First-principles data

SiTe2 in I-42d was studied in DFT (PBE), where its highest zone-centre vibration of the computed cell equals 366.7 cm⁻¹.
Within PBE0@PBE, KYCdN2 in P-4m2 is found to have a calculated band gap of 1.7 eV.